Hf0.5Zr0.5O2 in space group Pca2₁ (No. 29) ((101) film at -1% biaxial strain, one quasi-random Hf16Zr16O64 cell, single domain, axis 1 the long one and 3 along the polarization as counted from fluorite) was studied in r²SCAN+rVV10 (remark: not checked against measurements), where its elastic constant C11 equals 418 GPa, its elastic constant C22 equals 401 GPa, its elastic constant C33 equals 392 GPa, its elastic constant C23 equals 134 GPa, its elastic constant C13 equals 125 GPa and its elastic constant C12 equals 170 GPa.
SrAl2Si2 (P-3m1) (r2SCAN structure) was studied in r²SCAN+SOC + Boltzmann transport with a constant mean free path (remark: not checked against measurements), where its three-axis average of the transverse orbital MR at a field-mean free path product of 100 T nm equals 3.3 %, its three-axis average of the transverse orbital MR at a field-mean free path product of 1000 T nm equals 140 %, its orbital magnetoresistance with field parallel to current (average of three axes, B times mean free path = 100 T nm) equals 0.99 % and its orbital magnetoresistance with field parallel to current (average of three axes, B times mean free path = 1000 T nm) equals 16 %.